DFT results

[r²SCAN] Sr₂NiPt₂ in Immm (remark: metallic, and in good metals electrons carry most of the heat): Pugh's ratio B/G = 2.32, longitudinal sound velocity vL = 3.72 km s⁻¹, shear wave velocity = 1.95 km s⁻¹, Debye velocity = 2.18 km s⁻¹, Debye temperature = 231 K, κL,min = 0.54 W m-1 K-1
[r²SCAN+rVV10] CaBiIn₂Te₄ in P2/m (remark: metallic, and in good metals electrons carry most of the heat): Pugh's ratio B/G = 1.79, longitudinal sound velocity vL = 3.35 km s⁻¹, shear wave velocity = 1.89 km s⁻¹, Debye velocity = 2.11 km s⁻¹, Debye temperature = 198 K, κL,min = 0.39 W m-1 K-1
[r²SCAN+rVV10] Ba4As2P in I-42d (remark: metallic, and in good metals electrons carry most of the heat): Pugh's ratio B/G = 2.44, longitudinal sound velocity vL = 3.30 km s⁻¹, shear wave velocity = 1.70 km s⁻¹, Debye velocity = 1.90 km s⁻¹, Debye temperature = 174 K, κL,min = 0.35 W m-1 K-1
[r²SCAN] HfTaFe₂ in P4/mmm (remark: metallic, and in good metals electrons carry most of the heat): Pugh's ratio B/G = 2.39, longitudinal sound velocity vL = 4.68 km s⁻¹, shear wave velocity = 2.43 km s⁻¹, Debye velocity = 2.72 km s⁻¹, Debye temperature = 329 K, κL,min = 0.88 W m-1 K-1